Simulation summary

[PET-MAD-S 1.6 (machine-learned potential)] Be3ZnSe4 [P-43m], +1.5% biaxial strain in the (110) plane: strain-induced change in total energy = 4.167 meV/atom, mean biaxial stress (tension positive) = 2.346 GPa